## YMgIn (P-62m), r2SCAN structure
DFT (PBEsol) results
ballistic-limit conductance per cross-sectional area, current crossing the (0001) plane: 0.131 ×10¹⁵ S/m²
ballistic-limit conductance per cross-sectional area, current crossing the (10-10) plane: 0.0714 ×10¹⁵ S/m²
ballistic-limit conductance per cross-sectional area, current crossing the (11-20) plane: 0.0704 ×10¹⁵ S/m²
ballistic-limit conductance per cross-sectional area, current crossing the (10-11) plane: 0.117 ×10¹⁵ S/m²